First-principles data

Task: estimate the DFT-r2SCAN result for the Sc3Se(023) surface (#63).
Answer: surface energy σ 1.13 J/m^2

Q: What does DFT-PBEsol give for the Y3SiN2(10-10) surface (#194)?
A: The surface energy σ is 1.09 J/m^2.

Q: What does DFT-PBEsol give for the Zr9O2N4(10-3) surface (#12)?
A: The surface energy σ is 1.69 J/m^2.

Task: estimate the r2SCAN+rVV10 result for the NiGa3(NO2)4(NO3)16(011) surface (#1) (remark: perhaps lowered by a distortion).
Answer: surface energy σ 0.30 J/m^2